crystal, space group, case, theory, result
Nb3MoO8, Cm, "(001) surface, ending in O over O and O", DFT (r2SCAN), workfunction 3.1 eV
CoTi₂S₄ (cobalt titanium sulfide), C2/m, "neutral sulfur-site vacancy (V(S)), S-rich chemical potentials, position 4i, (x, y, z) = (0.38, 0, 0.71)", DFT (r2SCAN), formation energy before geometry optimization 3.64 eV; change in net magnetic moment 0.9 μ_B